With r2SCAN, we obtain for orthorhombic RbF·H₂O (space group Pnma, no. 62) a gap slope with pressure of 160 meV/GPa, a calculated gap slope with log volume of -3.59 eV, a calculated least direct gap slope with log volume of -3.63 eV and a hydrostatic bulk modulus of 22.4 GPa.
Calculations on C8H4N8 (space group P21) with r2SCAN+rVV10 yield a gap slope with pressure of -41.5 meV/GPa, a calculated gap slope with log volume of 0.52 eV, a calculated least direct gap slope with log volume of 0.44 eV and a hydrostatic bulk modulus of 12.6 GPa.
Calculations on orthorhombic SrGaO₄B (space group Pccn, no. 56) with r2SCAN yield a gap slope with pressure of 33.3 meV/GPa, a calculated gap slope with log volume of -2.29 eV, a calculated least direct gap slope with log volume of -2.29 eV and a hydrostatic bulk modulus of 68.8 GPa.
With r2SCAN+rVV10, we obtain for C14H7NaO8 (space group P-1) a gap slope with pressure of -13.8 meV/GPa, a calculated gap slope with log volume of 0.24 eV, a calculated least direct gap slope with log volume of -0.22 eV and a hydrostatic bulk modulus of 17.6 GPa.
With r2SCAN+rVV10, we obtain for triclinic C₁₀H₁₂O₁₄Y₂ (space group P1̄, no. 2) a gap slope with pressure of 21.0 meV/GPa, a calculated gap slope with log volume of -0.44 eV, a calculated least direct gap slope with log volume of 0.04 eV and a hydrostatic bulk modulus of 20.8 GPa.
With r2SCAN+U, we obtain for orthorhombic AlFeZnO₄ (space group Imma, no. 74) a gap slope with pressure of -8.2 meV/GPa, a calculated gap slope with log volume of 1.62 eV, a calculated least direct gap slope with log volume of 1.74 eV, a log moment slope with log volume of 0.02 and a hydrostatic bulk modulus of 196 GPa.
With r2SCAN, we obtain for monoclinic Bi₂Sr₂O₂Se₃ (space group C2/m, no. 12) a gap slope with pressure of -41.0 meV/GPa, a calculated gap slope with log volume of 1.71 eV, a calculated least direct gap slope with log volume of 0.64 eV and a hydrostatic bulk modulus of 41.7 GPa.
With r2SCAN, we obtain for columbite Nb₂CaO₆ a gap slope with pressure of -19.2 meV/GPa, a calculated gap slope with log volume of 1.92 eV and a hydrostatic bulk modulus of 99.9 GPa.
Calculations on Gd2HfO5 (space group Pnma) with r2SCAN yield a gap slope with pressure of 12.6 meV/GPa, a calculated gap slope with log volume of -1.62 eV, a calculated least direct gap slope with log volume of -1.42 eV, a log moment slope with log volume of 0.02 and a hydrostatic bulk modulus of 129 GPa.
With r2SCAN, we obtain for Gd2MgIrO6 (space group P21/c) a gap slope with pressure of -4.5 meV/GPa, a calculated gap slope with log volume of 0.81 eV, a calculated least direct gap slope with log volume of 0.91 eV, a log moment slope with log volume of 0.04 and a hydrostatic bulk modulus of 179 GPa.
Calculations on tetragonal SnGaAgTe₄ (space group I4̄, no. 82) with r2SCAN+rVV10 yield a gap slope with pressure of -119 meV/GPa, a calculated gap slope with log volume of 3.57 eV, a calculated least direct gap slope with log volume of -0.75 eV and a hydrostatic bulk modulus of 30.1 GPa.
Calculations on rhombohedral FeBr₃ (space group R3̄, no. 148) with r2SCAN+U+rVV10 yield a gap slope with pressure of -39.7 meV/GPa, a calculated gap slope with log volume of 0.69 eV, a calculated least direct gap slope with log volume of 1.01 eV, a log moment slope with log volume of 0.07 and a hydrostatic bulk modulus of 17.3 GPa.
Calculations on monoclinic MnYTeO₆ (space group C2/c, no. 15) with r2SCAN+U yield a gap slope with pressure of -0.2 meV/GPa, a calculated gap slope with log volume of 0.03 eV, a calculated least direct gap slope with log volume of 0.06 eV, a log moment slope with log volume of 0.19 and a hydrostatic bulk modulus of 147 GPa.
Calculations on rhombohedral LaCaAsS (space group R3m, no. 160) with r2SCAN+rVV10 yield a gap slope with pressure of -45.8 meV/GPa, a calculated gap slope with log volume of 2.82 eV, a calculated least direct gap slope with log volume of 2.49 eV and a hydrostatic bulk modulus of 61.5 GPa.
Calculations on LaFeF6 (space group Fm-3m) with r2SCAN+U yield a gap slope with pressure of -6.5 meV/GPa, a calculated gap slope with log volume of 0.53 eV, a calculated least direct gap slope with log volume of 0.52 eV, a log moment slope with log volume of 0.02 and a hydrostatic bulk modulus of 80.8 GPa.
Calculations on AgGaMo2O8 (space group P-3m1) with r2SCAN yield a gap slope with pressure of -58.0 meV/GPa, a calculated gap slope with log volume of 3.70 eV, a calculated least direct gap slope with log volume of 3.87 eV and a hydrostatic bulk modulus of 63.7 GPa.